Task: estimate the DFT (PBEsol) result for NiCu2Sn [Amm2, orthorhombic].
Answer: electrical resistivity at 300 K 10.2 μΩ·cm

Task: estimate the revPBE0 result for chalcopyrite ZnGeSb2 (under biaxial strain of -3% in the (001) plane).
Answer: average volume per atom 28.0 Å^3/atom

Q: What does PET-OMat-S (machine-learned potential) give for ordered In0.4Ga0.4Al0.2N [I-4m2, tetragonal]?
A: The bulk modulus K is 149 GPa.

Q: What does optB86b-vdW give for InGaAlVAs4 [Pm]?
A: The calculated energy gap is 0.00 eV.

Q: What does HSE06 hybrid DFT give for ScIrCoGa [F-43m, cubic]?
A: The calculated energy gap is 0.00 eV.

Q: What does HSE06 hybrid DFT give for TaNbCu3Al3 [P4mm] (+1.5% biaxial strain in the (001) plane)?
A: The lowest Γ-point phonon frequency excluding acoustic modes (imaginary reported as negative) is 110.5 cm^-1.

Q: What does r²SCAN+D3(BJ)-ATM give for Na2YBiO4 [P2/m] (at 2.5 GPa)?
A: The lowest Γ-point phonon frequency excluding acoustic modes (imaginary reported as negative) is 59.45 cm^-1, the mean clamped-ion dielectric constant is 4.210 and the n_avg (long-wavelength limit, mean over directions) is 2.052.

Q: What does DFT (PBEsol) give for VP [P-6m2, hexagonal] (remark: doubtful: the average over energy may be far from the value at the Fermi level itself, and can even change the other way)?
A: The electronic DOS in a window of about ±0.4 eV centered on the Fermi energy is 0.447 states/eV per atom.

Q: What does HSE06 hybrid DFT give for Sr2Ca2Ru4SiGe3 [I4mm] (+0.8% biaxial strain in the (001) plane)?
A: The average volume per atom is 22.0 Å^3/atom.

Q: What does r2SCAN meta-GGA give for ordered Cd0.75Hg0.25SbP [R3m, rhombohedral]?
A: The formation energy per atom is 0.16 eV per atom.

Q: What does DFT (PBEsol) give for ZrV3Ru4 [P4/mmm, tetragonal] (remark: without LO-TO splitting)?
A: The ω_max(Γ) is 271 cm^-1.

Q: What does revTPSS give for Al2NP [R3m] (at 2.5 GPa)?
A: The average volume per atom is 14.7 Å^3/atom.

Q: What does r2SCAN meta-GGA give for K5AuBr4 [C2/m, monoclinic]?
A: The average volume per atom is 36.3 Å^3/atom.

Task: estimate the TPSSh result for Mg3SSeTe [Imm2, orthorhombic].
Answer: calculated energy gap 2.71 eV

Task: estimate the BEEF-vdW result for Ta4NbMo7 [I4/mmm, tetragonal].
Answer: formation energy per atom -0.17 eV per atom

Q: What does DFT (PBEsol) give for ZrSc2Fe3Pt6 [C2/m, monoclinic]?
A: The bulk modulus K is 204 GPa.

Q: What does DFT-LDA give for Mg2AgInS4 [I-42m, tetragonal] (remark: doubtful)?
A: The hole effective mass (harmonic mean over directions) is 0.494 m₀.

Q: What does r2SCAN meta-GGA give for Zn2InNO2 [Cmc2_1, orthorhombic]?
A: The hole effective mass (harmonic mean over directions) is 0.350 m₀.

Task: estimate the MACE-MPA-0 (machine-learned potential) result for ordered In0.75Ga0.25P0.5Sb0.5 [Cm, monoclinic] (under 1 GPa pressure).
Answer: average volume per atom 28.9 Å^3/atom

Task: estimate the r2SCAN meta-GGA result for CeCuOTe [P4/nmm, tetragonal].
Answer: formation energy per atom -2.00 eV per atom

Task: estimate the r²SCAN+D3(BJ) result for YInGaAlSb4 [Pm, monoclinic].
Answer: average volume per atom 33.2 Å^3/atom

Task: estimate the HSE06 hybrid DFT result for Ti2HfVGe2 [P-4m2, tetragonal].
Answer: electronic DOS in a window of about ±0.2 eV centered on the Fermi energy 0.540 states/eV per atom

Task: estimate the PET-OMat-S (machine-learned potential) result for MgZn2S2Se [Imm2].
Answer: average volume per atom 22.3 Å^3/atom

Task: estimate the GW (G0W0 from PBEsol) result for Al2B3N5 [R3m] (at 20 GPa).
Answer: calculated energy gap 3.87 eV

Task: estimate the DFT (PBEsol) result for PtCd [P4/mmm].
Answer: (ρλ)_ab 12.20 10⁻¹⁶ Ω m² and c-axis resistivity–mean free path product 8.854 10⁻¹⁶ Ω m²

Q: What does r2SCAN meta-GGA give for MgZn4S5 [I-4m2]?
A: The lowest Γ-point phonon frequency excluding acoustic modes (imaginary reported as negative) is 64.05 cm^-1, the mean clamped-ion dielectric constant is 5.047, the n_avg (long-wavelength limit, mean over directions) is 2.247 and the optical birefringence (extraordinary minus ordinary) is -0.024.

Task: estimate the PET-OMat-S (machine-learned potential) result for Ba2Au2Zn [Immm].
Answer: average volume per atom 31.2 Å^3/atom

Task: estimate the HSE06 hybrid DFT result for GeHf3C3Sn [Pmm2, orthorhombic] (remark: doubtful: it includes the strain energy of another functional's geometry).
Answer: formation energy per atom -0.04 eV per atom

Q: What does DFT (PBEsol) give for YAuZnIn [F-43m]?
A: The electrical resistivity at 300 K is 14.1 μΩ·cm.

Q: What does PET-OMat-S (machine-learned potential) give for TiNb3C2N2 [P4/mmm, tetragonal]?
A: The lowest Γ-point phonon frequency excluding acoustic modes (imaginary reported as negative) is -100.9 cm^-1.

Q: What does HSE03 give for Ba2AgAs [Fm-3m]?
A: The calculated min. direct gap is 0.756 eV.

Q: What does DFT (PBEsol) give for HfTa2 [P6/mmm, hexagonal]?
A: The (ρλ)_ab is 6.353 10⁻¹⁶ Ω m² and the c-axis resistivity–mean free path product is 10.61 10⁻¹⁶ Ω m².